* Ca4B6O13 (I-43m): r²SCAN net magnetic moment μ 0.00 Bohr magnetons per atom
* La3W2N6 (I4/mmm): r²SCAN net magnetic moment μ 0.00 Bohr magnetons per atom
* Li3YI6 (lithium yttrium iodide) (C2/m): r2SCAN+rVV10 net magnetic moment μ 0.00 Bohr magnetons per atom
* EuScSb (I4/mmm): r2SCAN+rVV10 net magnetic moment μ 2.69 Bohr magnetons per atom
* TiCu2Si2 (I4/mmm): r²SCAN net magnetic moment μ 0.00 Bohr magnetons per atom
* CaYGe3 (Immm): r²SCAN net magnetic moment μ 0.00 Bohr magnetons per atom
* hexagonal InGaO3: r2SCAN+rVV10 net magnetic moment μ 0.00 Bohr magnetons per atom
* Tb2Mg3Ni3 (Cm): r²SCAN (remark: 4f moments left out) net magnetic moment μ 0.00 Bohr magnetons per atom
* LaCu4Al (Cmmm): r²SCAN net magnetic moment μ 0.00 Bohr magnetons per atom
* CaFeO3 (calcium ferrate(IV)) (Imma): r2SCAN+U net magnetic moment μ 0.80 Bohr magnetons per atom
* TlBiW2O8 (C2/c): r²SCAN net magnetic moment μ 0.00 Bohr magnetons per atom
* CsTaNbS4 (Cmm2): r²SCAN net magnetic moment μ 0.00 Bohr magnetons per atom